Calculated properties

Crystal & Space group & System & Theory & Result \\
\hline
Zn$_2$GeSiP$_4$ & I$\bar{4}$ & calculated at 600 K & r2SCAN meta-GGA & phonon thermal conductivity (κ$_{ph}$) 14 W m⁻¹ K⁻¹; lattice thermal conductivity without isotope scattering 14 W m⁻¹ K⁻¹; lattice thermal conductivity κ$_L$ for 100 nm grains 4.9 W m⁻¹ K⁻¹; lattice thermal diffusivity 6.7 mm²/s; heat capacity at constant volume (C$_v$) 2.05 MJ/(m³ K); mode-heat-capacity-weighted average anharmonic linewidth as a percentage of frequency 1.7 \\
Y$_3$O$_2$(SeO$_3$)$_2$Cl & Pnma & calculated at 600 K & r2SCAN meta-GGA & a-axis phonon thermal conductivity κ$_{ph}$ 1.2 W m⁻¹ K⁻¹; κ$_L$,b 1.1 W m⁻¹ K⁻¹; lattice thermal conductivity along the c axis 1.1 W m⁻¹ K⁻¹ \\
ZnBeS$_2$ & P3m1 & calculated at 600 K & r2SCAN meta-GGA & a-axis phonon thermal conductivity κ$_{ph}$ 13 W m⁻¹ K⁻¹; κ$_L$,b 13 W m⁻¹ K⁻¹; lattice thermal conductivity along the c axis 10 W m⁻¹ K⁻¹ \\
CaTiTeO6 & P312 & at 600 K & r2SCAN meta-GGA & phonon thermal conductivity (κ$_{ph}$) 3.6 W m⁻¹ K⁻¹; lattice thermal conductivity without isotope scattering 3.6 W m⁻¹ K⁻¹; lattice thermal conductivity κ$_L$ for 100 nm grains 2.9 W m⁻¹ K⁻¹; lattice thermal diffusivity 1.2 mm²/s; heat capacity at constant volume (C$_v$) 2.95 MJ/(m³ K); mode-heat-capacity-weighted average anharmonic linewidth as a percentage of frequency 3.8 \\